aqueous [Cu(CHN4)(H2O)4]⁺, square pyramidal, doublet, ligand bound by 1 ring N; ligand, in any protonation state: tetrazolate by B3LYP-D4/C-PCM with no outer waters -> bond length from Cu to the ligand's ring N 1.954 Å, shortest bond length from Cu to water 2.001 Å, longest bond length from Cu to water 2.246 Å
[Cu(CH2N5)2(H2O)3] in aqueous solution, square pyramidal, doublet, ligand bound by 2 ring N; ligand, in any protonation state: 5-aminotetrazolate by B3LYP-D4/C-PCM with no outer waters -> bond length from Cu to the ligand's ring N 1.959 Å, shortest bond length from Cu to water 2.062 Å, longest bond length from Cu to water 2.281 Å